Simulation summary

Q: What does GGA-PBEsol give for Hf<sub>2</sub>Mg<sub>3</sub>O<sub>7</sub> in Cmc2<sub>1</sub>, #36 (+4.5% biaxial strain in the (001) plane)?
A: The atomic volume is 11.7 Å^3/atom.

Task: estimate the r2SCAN meta-GGA result for LiBSiS4 in I-4.
Answer: m<sub>e</sub>* 0.47 m0

Q: What does DFT-LDA give for AlBiO<sub>3</sub> in R-3c, #167?
A: The atomic volume is 10.5 Å^3/atom.

Q: What does HSE06@PBE give for SnGeO4 in Cmmm (+0.8% uniaxial strain along [100])?
A: The calculated bandgap is 2.29 eV.

Task: estimate the PET-MAD-S 1.6+D3(BJ) (machine-learned potential) result for Be<sub>3</sub>CS in P3m1, #156 (-3.6% biaxial strain in the (0001) plane) (remark: doubtful: it relaxed to a cell whose proportions differ from the given one's by over 8%).
Answer: elastic strain energy 35.43 meV/atom and average in-plane stress (tensile positive) -14.90 GPa

Q: What does r2SCAN meta-GGA give for Mn2NiPd in P4/mmm?
A: The total magnetic moment per atom is 0.00 Bohr magnetons per atom.

Q: What does DFT-LDA give for L12 TaIr3 in Pm-3m (remark: doubtful: it includes the strain energy of another functional's geometry)?
A: The ΔE<sub>f</sub> is -0.66 eV atom⁻¹.

Q: What does SCAN give for zinc-blende InP in F-43m (+1% biaxial strain in the (001) plane)?
A: The harmonic mean of the directional hole effective masses is 0.118 m0.
When unstrained InP (sphalerite, F-43m) is measured, the hole mass is 0.4 m_e.